First-principles data

Ga4CaBa [P6/mmm] (spin-orbit: if heavy) was studied in r²SCAN with the coupling to phonons, where its Sommerfeld constant from r2SCAN with any spin-orbit coupling correction included equals 9.60 mJ/(mol K²).
Within r²SCAN with the coupling to phonons, TcMo2C [R-3m] (spin-orbit: if heavy) is found to have a Sommerfeld constant from r2SCAN with any spin-orbit coupling correction included of 15.43 mJ/(mol K²).
Zr3GaO [Cmcm] was studied in r²SCAN with the coupling to phonons, where its Sommerfeld constant from r2SCAN with any spin-orbit coupling correction included equals 8.61 mJ/(mol K²).
Tc4MoSi3 [C2/m] was studied in r²SCAN with the coupling to phonons, where its Sommerfeld constant from r2SCAN with any spin-orbit coupling correction included equals 34.35 mJ/(mol K²).